Calculated properties

1. MgMoCo (space group #62): r2SCAN V/N 15.2 A^3/atom
2. wurtzite BeO (space group P63mc): Slack's formula on r2SCAN's elastic constants phonon thermal conductivity at T = 300 K (Slack model) 129.9 W m⁻¹ K⁻¹; vs expt.: thermal conductivity = 250 W/(m K) (substrate)
3. SrPb(SeO₄)₂ (space group #82): r2SCAN V/N 14.1 A^3/atom
4. TeS₅ (space group #5): r2SCAN+rVV10 crystal density 3.07 g/cm³, formation energy with respect to competing phases 48 meV/atom, E_coh per atom 2.93 eV/atom
5. Rh₂WO₆ (space group #162): r2SCANh formation energy per atom -1.49 eV/atom
6. Zn₂AuSbO₆ (space group #12): r2SCAN+rVV10 formation energy per atom -1.18 eV/atom
7. MoF3 (space group Cmcm): r2SCAN+U magnetization M 0.00 μ_B/atom
8. MnPt₂AsF₃ (space group #74): r2SCAN+rVV10 (remark: the magnetic order is undecided) magnetization M 0.58 μ_B/atom